First-principles data

HfTaPtSe₆, As substitutional on Se (AsSe) (next to 1 Hf and 2 Ta) in a sheet, substitution level 1/18
functional: PBE
remark: doubtful
DOS within ~0.4 eV of EF: 0.306 states/eV per atom

SnGe3S7Se (P3m1)
functional: PBEsol+D3
remark: doubtful: it includes the strain energy of another functional's geometry
E_mix (ref. Sn₄S₇Se and Ge₄S₇Se, both P3m1): 23.12 meV/atom

GaAl2 (C2/c), neutral Al vacancy (site 2 of 2), 36-atom cell
functional: PBEsol
DOS within ~0.4 eV of EF: 0.402 states/eV per atom

B27 titanium monosilicide
functional: rev-vdW-DF2
remark: doubtful: it includes the strain energy of another functional's geometry
enthalpy of formation: -0.74 eV atom⁻¹
observed: formation enthalpy -39.2 kcal/mol, or -0.85 eV/atom (298 K)

m-hafnium oxide, Ta substitutional on Hf (TaHf), with 25% tantalum
functional: PBE
remark: doubtful
max. atomic spin moment ms: 0.542 Bohr magnetons

Li₂MgPb (Fm3̄m, No. 225), neutral vacant Li site (VLi), 32-atom supercell
functional: r2SCAN
remark: doubtful
DOS within ~0.4 eV of EF: 0.216 states/eV per atom

cuprous oxide (Cu₂O) (Pn3̄m, No. 224), (111) face, film 7.5 angstroms in thickness
functional: PBE
EA: 4.28 eV
observed: Cu2O (cuprite, Pn-3m): electron affinity 3.3 eV (approximate)

LiSbS₂ (C2/c, No. 15), +0.5% (100) epitaxial strain, {112} in tetragonal indexing
functional: r2SCAN
calculated ε(lowest unoccupied) − ε(highest occupied): 0.000 eV

BaPbS₂ (R3̄m, No. 166)
functional: SevenNet-0 (machine-learned potential)
Hill-averaged shear modulus GH: 21.49 GPa
aggregate Young's modulus Y (VRH): 55.96 GPa
elastic constant C11: 75.07 GPa
elastic constant C12: 32.90 GPa
elastic constant C13: 36.14 GPa
elastic constant C33: 64.52 GPa

pilsenite (Bi₄Te₃), neutral interstitial N (Nᵢ), 28-atom supercell
functional: PBE+D3(BJ)
largest host-atom relaxation distance: 0.632 Å

LiGe₂N₃ (Cmc2₁, No. 36), neutral Li self-interstitial (Liᵢ), 36 atoms per supercell, pure elements as reference
functional: r2SCAN+D3(BJ)
remark: doubtful: it includes the strain energy of another functional's geometry
formation energy E_f: 2.19 eV

NaI (Fm-3m), neutral Na vacancy, 32-atom cell
functional: PBEsol
avg. 1NN radial relaxation around the defect (+ outward, − inward): 0.055 Å
largest host-atom relaxation distance: 0.055 Å

LaYAl₂O₆ (P4/mmm, No. 123)
functional: r2SCAN+D3(BJ)-ATM
E_mix (ref. LaAlO₃ and YAlO₃, both Pm3̄m): 5.759 meV/atom

ordered NbAs₀.₅P₀.₅(010) surface (Imm2, No. 44), film 5.1 angstroms in thickness
functional: PBE
DOS within ~0.2 eV of EF: 0.909 states/eV per atom

MgCd₃S₂Se₂ (Cm, No. 8)
functional: PBEsol
conduction-band effective mass: 0.12 m₀

Mg2SnO4 (Pbam), (010) surface, 14.7 Å film
functional: SevenNet-l3i5 (machine-learned potential)
γ_surf: 0.87 J/m²

WC-type TaC (P-6m2)
functional: r2SCAN+SOC
remark: doubtful: it includes the strain energy of another functional's geometry
enthalpy of formation: -0.30 eV atom⁻¹
observed: TaC (Fm-3m): formation enthalpy -146.4 kJ/mol, or -0.7587 eV/atom (single crystal, 298 K)

LiGe(001) surface (I4₁/amd, No. 141), film 17.1 angstroms in thickness
functional: PBE
remark: doubtful: it includes the strain energy of another functional's geometry
γ_surf: 0.43 J/m²

GeSi₂N₄ (R3m, No. 160)
functional: AM05
calculated maximum bandgap in the neighbourhood of the Fermi energy: 2.526 eV
calculated ε(lowest unoccupied) − ε(highest occupied): 2.526 eV

InGaTe5 (I-4)
functional: PET-OMat-S (machine-learned potential)
compression modulus: 11 GPa

ordered W₀.₂₅Mo₀.₇₅N (P6̄m2, No. 187)
functional: PBE
DOS within ~0.4 eV of EF: 0.427 states/eV per atom

In5P4Sb (I-4m2), Mg substituting for In (site 3 of 3), 10% Mg
functional: PBEsol
length of lattice vector a: 4.193 Å
c: 30.60 Å
mean dopant-site bond length (CN = 4): 2.530 Å
relative change in mean atomic volume: -0.664 %

Ga3As2Sb (P3m1)
functional: RPBE
average volume per atom: 27.3 A^3/atom

In₃PAsSb(112̄0) surface (P3m1, No. 156), film 4.4 angstroms in thickness
functional: HSEsol
VBM depth below vacuum: 5.56 eV